Simulation summary

bixbyite In2O3 (Ia-3, #206), Ag at the In position, C2-symmetric In site, neutral / r2SCAN meta-GGA / on-site IFC of Ag (softest axis) 8.5 eV/Å² / on-site IFC of Ag (intermediate axis) 25.6 eV/Å² / on-site spring constant k_max of silver in the direction of greatest stiffness 26.3 eV/Å²